{"formula": "GeH₄ adsorption on OH- and H-covered Si(100)-2×1, one OH and one H per dimer, all OH on the same side of the row", "case": "molecular adsorbate, areal density 0.85 nm⁻²", "xc": "RPBE-D3//r2SCAN+rVV10", "remark": "not checked against measurements", "Ead (negative values indicate attraction to the surface) [eV]": -0.21}
{"formula": "SiCl4 adsorbed on diamond(100)-(2×1), with one H on each dimer atom", "case": "coverage 0.99 per nm², intact", "xc": "HSE06-D3//r2SCAN+rVV10", "remark": "not checked against measurements", "Ead (negative values indicate attraction to the surface) [eV]": -0.41}
{"formula": "SiHF3 adsorbed on W(110)", "xc": "rev-vdW-DF2", "remark": "this method missed its lab check; some starts fell apart, so it may be short-lived", "adsorption energy, with more negative values meaning stronger binding [eV]": -0.22, "ΔE_form with HF, SiH₄ and H₂ gases as the energy reference [eV]": -4.13}
{"formula": "adsorbed C₂H₆ on the Mo–Si-terminated t-MoSi₂(110) surface (t = tetragonal)", "xc": "RPBE//rev-vdW-DF2", "remark": "the same calculation in rev-vdW-DF2 missed its lab check", "adsorption energy, with more negative values meaning stronger binding [eV]": 0.14, "formation energy referenced to gas-phase CH₄ and H₂ [eV]": 0.97}
{"formula": "phenol adsorbed on a free monolayer of MoS2", "case": "molecular adsorbate, areal density 0.72 nm⁻²", "xc": "HSE06-D3//r2SCAN+rVV10", "remark": "not checked against measurements", "Ead (negative values indicate attraction to the surface) [eV]": -0.77}
{"formula": "O2 adsorbed on bare amorphous InGaZnO4", "case": "coverage 0.86 per nm², intact", "xc": "r2SCAN+rVV10", "remark": "not checked against measurements; one small patch, and a learned potential made the glass", "Ead (negative values indicate attraction to the surface) [eV]": -0.30}
{"formula": "Zr(NEtMe)4 adsorbed on Si0.5Ge0.5(100)-(2×1), with one Cl on each dimer atom", "case": "molecular adsorbate, areal density 0.41 nm⁻²", "xc": "rev-vdW-DF2//r2SCAN+rVV10", "remark": "not checked against measurements; the gap nearly closes, so it's sensitive to the cell and method; one random arrangement of the alloy", "Ead (negative values indicate attraction to the surface) [eV]": -0.63}
{"formula": "adsorbed CH₃ on Rh(111) with preadsorbed CO at 6.0 per nm²", "case": "surface cell area 1.01 nm²", "xc": "r2SCAN+rVV10//rev-vdW-DF2", "remark": "the same calculation in rev-vdW-DF2 missed its lab check on clean surfaces; the slab's lower magnetic state isn't used", "adsorption energy, with more negative values meaning stronger binding [eV]": -2.05, "change in adsorbate binding energy from the clean surface (positive = weakened, negative = strengthened) [eV]": 0.08}